DFT results

| Compound | Space group | Theory | ΔE_f [eV/atom] |
|---|---|---|---|
| monoclinic F6Li3Lu | C2/m, No. 12 | r²SCAN+rVV10 | -3.61 |
| La2ScIn | P4/mmm | r2SCAN meta-GGA | -0.32 |